{"formula": "Ir2Au2Ga3Si3", "sg": "Pm", "xc": "DFT-LDA", "D_calc [g/cm³]": 11.22, "average nearest-neighbour interatomic distance [Å]": 2.481, "cell length a [Å]": 5.537, "b-axis lattice constant [Å]": 3.930, "c-axis length [Å]": 7.380, "lattice angle β of the conventional cell [deg]": 98.89}